Simulation summary

CuCd2Cl6 [C2/m] by r²SCAN+rVV10 -> volume per atom 23.3 Å^3/atom
Ca6ZnAl [I4/mmm, #139] by r2SCAN meta-GGA -> volume per atom 33.9 Å^3/atom
strontium lithium nitridoaluminate [P-1, #2] by r2SCAN meta-GGA -> volume per atom 11.5 Å^3/atom
CsBaSbSe4 [P21/m, #11] by r²SCAN+rVV10 -> volume per atom 36.1 Å^3/atom
Ba2Au6GaSi [Fm-3m, #225] by r2SCAN meta-GGA -> volume per atom 24.7 Å^3/atom
Li4I2BrCl [Pmn21] by r²SCAN+rVV10 -> volume per atom 26.8 Å^3/atom
SrIrIn3 [Pnma] by r2SCAN meta-GGA -> volume per atom 24.7 Å^3/atom
C5H4CuNS [C2/c, #15] by r²SCAN+rVV10 -> volume per atom 11.5 Å^3/atom